β-Si3N4(0001) with 6.0 OH and 6.0 NH per nm², reaction O-H* + Hf(NMe2)4 → O-Hf(NMe2)3* + HNMe2 (Hf(NMe2)4 = tetrakis(dimethylamido)hafnium) at a full inhibitor layer of bis(dimethylamino)dimethylsilane (bound by SiMe2(NMe2)2 + H* → SiC4H12N* + C2H7N; 2.0 per nm²), 1.50 nm² cell; rev-vdW-DF2//r2SCAN+rVV10 (remark: not checked against measurements; a higher saddle may lie on the way; from a constrained structure, not a true saddle; the slab has a lower form); transition-state energy relative to the separated reactants: 1.98 eV; ΔE‡ (from the adsorbed state): 2.52 eV; change in transition-state energy on inhibition, inhibited minus uninhibited, most favourable site on each surface: 2.85 eV
InGaZnO4 in P2/m, monoclinic, Zn_Ga–W_In center, Ga and Zn ordered in rows, charge +2, on the In site with 6 O at 2.15 to 2.21 Å, atom: W with 6 O at 1.84 to 2.07 Å, part of the defect; PBEsol ΔSCF on r2SCAN geometries (remark: such values missed their lab check, which had only other elements; less sure, as charge may have moved towards the hole); W 4f core-level binding energy shift relative to substitutional W on the Ga site in charge state +3: -0.74 eV
third intermediate in the aqueous cleavage of the Si-Si bond of Si(NH2)3-SiH3 (a cluster model of silicon-rich nitride) by HF, 3 further explicit waters, etchant at 1 mol/L, associative path; at this point: adduct; ωB97M-V/SMD//B3LYP-D4; Wiberg bond index of the Si–Si bond to the leaving group: 0.87; q_IAO(central Si): 1.40 e; leaving Si atom charge (IAO): 0.27 e; Wiberg index of the Si–O bond just formed: 0.74
α-cristobalite SiO2(101) slab with single (Q3) silanols at a coverage of 4.9 nm⁻², C atom (in C8H12HfNO2; bonded to H, 2 C and Hf; one of 5 alike) of the adsorbed product of the step O-Hf(C5H5)(NMe2)2* + HCOOH → O-Hf(C5H5)(NMe2)(O2CH)* + HNMe2 (earlier: HfCp(NMe2)3 binds at O-H and loses NMe2 as HNMe2), 0.61 nm⁻² coverage; r2SCAN ΔSCF on r2SCAN+rVV10 geometries (remark: its lab check passed, but had no case like this; the product may have lower forms); C 1s binding energy (referenced to the vacuum level of the adsorbate-free surface, calibrated to one measured line): 290.30 eV
O interstitial in amorphous Ga-Zn-O (Ga:Zn = 1:5), at a site where it rests at charge 0 as a peroxide ion, with O bonded to Zn at 1.93 Å, Zn at 1.95 Å, and O bonded to Zn at 1.95 Å, Ga at 1.98 Å, Fermi level at the conduction band minimum, against ½O2; HSE (remark: a learned potential made the glass; not checked against measurements, and a related check on crystals missed; a single hole may be bound too weakly; one site in one model); formation energy at charge -1: 0.42 eV
vacuum-separated HfO2 (100) slab containing 8 cation planes and constructed from the tetragonal structure (space group P42/nmc), indexing cell 3.6 Å × 3.6 Å × 5.2 Å, H2O uptake of 1 per 37 Å² per side; r2SCAN on r2SCAN+rVV10 geometries (remark: not checked against measurements); energy of the uncleaved crystal above the bulk monoclinic phase (space group P21/c): 147.5 meV per cation
alpha-Al2O3 in R-3c, rhombohedral, H_i–Si_Al center, charge +1, spin 1/2, about C1 symmetry, nucleus: O with 1 Si at 1.84 Å, 3 Al at 1.91 to 2.01 Å and 1 H at 2.06 Å, 2.06 Å from the atom with the most spin; PBEsol on HSE06 geometries (remark: this charge is never the stable one); ¹⁷O hyperfine coupling (Axx + Ayy + Azz)/3: -41.9 MHz; ¹⁷O anisotropic HFCC A_aniso (A∥ = A_iso + 2A_aniso): -7.73 MHz; net unpaired spin inside the atomic Voronoi polyhedron: 0.045 electrons
Cu in Fm-3m, cubic, Al-S complex formed by replacing two Cu atoms with one Al and one S, 108-site cell, d_pair = 2.83 Å, site-to-site distance 2.53 Å, 4 host neighbors in common; RPBE on rescaled r2SCAN geometries (remark: the same calculation in r2SCAN missed its lab check on indium's pairs in Cu and Ag); Eb (positive if bound): -0.039 eV
bare (110) face of W, one impact of a neutral 25 eV Ar atom, incident along the normal, on a line that passes 0.87 Å from W at the top and 0.84 Å from W 2.1 Å below the top, slab at 0 K, at the moment of the greatest force on the projectile; PBEsol on r2SCAN geometries (remark: not checked against measurements; one trajectory, not a mean); potential energy V (zero for the slab at rest with the projectile far away): 15.63 eV
gaseous MoMeF⁺, quartet, cation of: fluoro(methyl)molybdenum; ωB97X-D3(BJ); Mo Hirshfeld charge: 1.15 e; charge on the methyl ligand from Hirshfeld population analysis: 0.05 e; F Hirshfeld charge: -0.19 e; Hirshfeld atomic spin population of molybdenum: 2.83; integrated Hirshfeld spin density on the methyl group: 0.05; Hirshfeld atomic spin population of fluorine: 0.11
bond scission of adsorbed CH3CHC(CH)CHCHCH that gives CHCHCHCCH* and CH3CH* on the Si-terminated (111) surface of CoSi2; optB88-vdW//rev-vdW-DF2 (remark: not checked against measurements); reaction energy with each species adsorbed separately: 0.04 eV
gaseous Al(dmae), name: (2-dimethylaminoethoxo)aluminium; B2GP-PLYP-D3(BJ)//ωB97X-D3(BJ) (remark: not checked against measurements); IE_v: 7.07 eV; first adiabatic ionization energy: 6.68 eV
an adlayer of CN on Si-terminated PtSi(011) (axes b < a < c), 1.58 nm² cell; optB88-vdW//rev-vdW-DF2 (remark: not checked against measurements); average formation energy per adsorbate at a coverage of 0.6 nm⁻², relative to gas-phase CH4, NH3 and H2: 2.14 eV; average formation energy per adsorbate at a coverage of 2.5 nm⁻², relative to gas-phase CH4, NH3 and H2: 2.20 eV; average formation energy per adsorbate at a coverage of 5.1 nm⁻², relative to gas-phase CH4, NH3 and H2: 2.27 eV; average formation energy per adsorbate at a coverage of 10.1 nm⁻², relative to gas-phase CH4, NH3 and H2: 2.72 eV
the reaction IrO(chd)* → IrO* + chd* on Ir(111), chd: 1,3-cyclohexadiene; harmonic transition-state theory on RPBE//rev-vdW-DF2; lg(k_fwd/s⁻¹) at 200 °C: -4.6; lg(k_fwd/s⁻¹) at 300 °C: -1.7; lg(k_fwd/s⁻¹) at 400 °C: 0.4; log10 of the backward rate constant in site⁻¹ s⁻¹ at 300 °C and unit coverages: -8.4
amorphous mixed oxide of indium, gallium and zinc in the atomic proportions 1:2:1, Ga atom (neighbours O at 1.85, 1.88, 1.89 and 1.92 Å; nearest metal Zn at 2.77 Å; 2.91 Å from the defect) at an O vacancy (charge +2; the missing O was bonded to 1 In and 2 Ga; nearest metals In at 1.8 Å, Ga at 2.1 Å, Ga at 2.9 Å, Zn at 3.2 Å and Ga at 3.3 Å); LAK on r2SCAN geometries (remark: such values missed their lab check; a learned potential made the glass); ⁷¹Ga NMR quadrupolar coupling parameter C_Q: 13.9 MHz; asymmetry parameter of the nuclear quadrupole interaction: 0.21
the gas-phase ligand exchange NbCl5 + SiH(CH3)3 → NbHCl4 + SiCl(CH3)3; ωB97M-V//ωB97X-D3(BJ); Eckart tunnelling correction κ for the highest-energy TS at 100 °C: 1; Eckart tunnelling correction κ for the highest-energy TS at 200 °C: 1; Eckart tunnelling correction κ for the highest-energy TS at 300 °C: 1; Eckart tunnelling correction κ for the highest-energy TS at 400 °C: 1